Formula, Symmetry, Functional, Remark, ΔH_mix relative to CaS (Fm-3m) and PbS (Fm-3m) [meV per atom]
CaPbS2, P4/mmm, PBE, doubtful, 17.17